DFT results

| crystal | symmetry | theory | heavier-to-lighter carrier mean effective mass ratio (r2SCAN) |
|---|---|---|---|
| monoclinic K2LuScS4 | No. 13 | derived from a calculation of effective masses (r²SCAN on HSE06's structure, without spin-orbit coupling) | 1.08 |